Computed values

harmonic transition-state theory on optB88-vdW//rev-vdW-DF2 predicts that the reaction Ru(EtCp)* + H* → Ru* + EtCpH* on Al-terminated RuAl(100) (EtCpH: 1-ethylcyclopentadiene) (remark: the same calculation in rev-vdW-DF2 missed its lab check on barriers; the saddle is only one stage's, and another may be higher; a much lower path may exist; DFT didn't follow the whole path) has a log10 of the forward rate constant in site⁻¹ s⁻¹ at 200 °C and unit coverages of -13.2, a log10 of the forward rate constant in site⁻¹ s⁻¹ at 300 °C and unit coverages of -8.5, a log10 of the forward rate constant in site⁻¹ s⁻¹ at 400 °C and unit coverages of -5.3 and a log10(k_rev/s⁻¹) at 300 °C, per site at unit coverages of 5.8.
r2SCAN+rVV10 predicts that HfCl₄ on α-cristobalite SiO₂(101) with 4.9 Si-CH₃/nm² (coverage 0.61 per nm², intact) has a sum of the net atomic Bader charges over the adsorbate of 0.00 e and an adsorption-induced vacuum level shift of 0.13 eV.
LAK on r2SCAN geometries gives an O atom (bonded to 4 In; 3.71 Å from the defect) at interstitial H (charge +1; as a hydroxyl; nearest metals In at 2.7 Å, In at 2.8 Å, In at 2.9 Å, In at 2.9 Å and In at 3.0 Å) in a-InGaZnO (In:Ga:Zn = 2:3:1) (remark: such values missed their lab check; a learned potential made the glass; the sign means little, as η is near 1) a ¹⁷O quadrupolar coupling constant C_Q of -2.19 MHz.
HSE06 gives the H interstitial in 3C-silicon carbide (in its lowest form at each charge) (remark: not checked against measurements) a minimum principal component of the elastic dipole tensor, charge state +1, Fermi level at the valence band maximum (positive for expansion) of -1.3 eV, a middle principal elastic dipole moment at charge +1, Fermi level at VBM (sign convention: positive expands the crystal) of 4.1 eV and a P_1 in the +1 charge state for E_F = E_v (elastic dipole principal values ordered P_1 ≥ P_2 ≥ P_3, positive for dilatation of the crystal) of 5.1 eV.
ωB97M-V/SMD//B3LYP-D4 gives the intermediate in the aqueous oxidation of the In-N bond of In(OH)2(H2O)-NH2 (a cluster model of InN) by H2O2 (3 further explicit waters, etchant at 1 mol/L, multistep oxidation; at this point: with the bond whole and a new group other than water on the metal) a Wiberg bond index of the In–N bond to the leaving group of 0.34, a central In atomic charge (IAO) of 1.54 e and a leaving-nitrogen IAO charge of -0.81 e.
LDA on r2SCAN+rVV10 geometries predicts that a vacuum-separated Hf₀.₅Zr₀.₅O₂ (001) slab containing 6 cation planes and constructed from the non-centrosymmetric orthorhombic structure (space group Pca2_1) (polar axis c, Hf and Zr in alternate planes, 1×2 cell, with 3 × (OH⁻ added on the positive face and H⁺ added on the negative face) per 53 Å² cell) (remark: not checked against measurements) has a bulk energy of the parent phase with respect to monoclinic P21/c bulk of 43.9 meV per cation.
ωB97M-V//ωB97X-D3(BJ) predicts that the gas-phase dissociation MoCp(OMe)⁻ → MoCp⁻ + OCH3 (remark: not checked against measurements) has an E_diss at 0 K of 4.30 eV.
r2SCAN predicts that ZnO (P63mc) with S on 6.25% of the O sites (2.6×10²¹ cm⁻³) (periodic array of neutral dopants, at the undoped r2SCAN lattice, no spin-orbit coupling) (remark: the same calculation in HSE06 missed its lab check) has a calculated bandgap shift upon doping, measured between the host-like band edges of -0.139 eV.
HSE06 gives F on O's site in amorphous InGaZnO4 (cooled at 270 K/ps) (at an O site originally bonded to Ga at 1.82 Å, In at 2.13 Å, In at 2.18 Å, Fermi level at the conduction band minimum, against ½F2 and ½O2) (remark: a learned potential made the glass; not checked against measurements; one site in one model) a formation energy of the defect in the +1 charge state of -1.20 eV and a formation energy of the defect in the -1 charge state of -0.14 eV.
RPBE predicts that the (33-68)[1-100] symmetric tilt grain boundary in hcp Ru (remark: not checked against measurements) has a work of separation of 4.10 J m⁻².
r2SCAN + T-matrix and Boltzmann transport predicts that a substitutional Li impurity at the In site in bixbyite indium oxide (space group Ia3̄, cubic) (C2-symmetric In site, charge -2, no free-carrier scattering, 1e20 defects/cm³) (remark: this method missed its lab check on dopants that give free carriers; the defect's scattering is probably a little low; the change in the bonds probably reaches beyond the atoms calculated; rough, as an atom is too loosely held to be harmonic) has a lattice thermal conductivity suppression (1 − κ_L/κ_L,0) at 300 K of 19 % and an additional thermal resistivity at 300 K of 17 m K/kW.
r2SCAN+rVV10 gives Li in place of Al at the 180° domain wall on (10-10) in wurtzite AlN (the zigzag inversion boundary IDB*, charge -2, one defect per 93 Å² of wall, wall moving held flat) (remark: not checked against measurements) an activation energy for motion of an equal area of pristine domain wall of 3.109 eV.
r2SCAN with HSE06 band edges predicts that the Fe interstitial in germanium-I (remark: an unsure finite-size correction; a lower state may be missing; this method missed its lab check on levels) has a ZPL (h⁺ capture at q = 0) of 0.46 eV, a Franck–Condon shift for hole capture at charge 0 of 0.12 eV, a mean phonon energy E_ph for capture of a hole by the 0 charge state of 20 meV, a Huang–Rhys factor S (lower bound, hole capture, q = 0) of 5.8, a classical barrier for nonradiative hole capture in charge state 0 of 0.24 eV and a FWHM at 300 K of the luminescence from hole capture by a centre of charge 0 of 0.19 eV.
RPBE//r2SCAN+rVV10 gives the reaction RuCpEt(CO)2 → Ru(C5H5)(CO)2* + Et* (RuCpEt(CO)2 = dicarbonyl(cyclopentadienyl)(ethyl)ruthenium) on Pt(111) (clean surface) (1.07 nm² cell) (remark: r2SCAN+rVV10 missed its lab check on barriers; a lower path may exist; its electronic state is in doubt) a reaction barrier from the adsorbed state of 0.97 eV and a transition-state energy relative to the separated reactants of 1.15 eV.
r2SCAN gives interstitial F at the coherent twin boundary on (111) in rhodium (Rh) (space group Fm3̄m, cubic) (remark: not checked against measurements) a ΔE_seg, most favourable site in the fault, negative values favouring segregation of -0.028 eV.
scalar-relativistic r2SCAN gives the Cr–Cu pair (neutral atoms, isolated) (lowest electronic state found, positive if the Cu end is positive) an electric dipole moment μ(r = 0.25 Å) of -0.28 D, an electric dipole moment μ(r = 0.3 Å) of 0.70 D, an electric dipole moment μ(r = 0.35 Å) of -2.01 D, an electric dipole moment μ(r = 0.4 Å) of -3.35 D, an electric dipole moment μ(r = 0.45 Å) of -2.77 D and an electric dipole moment μ(r = 0.5 Å) of -2.34 D.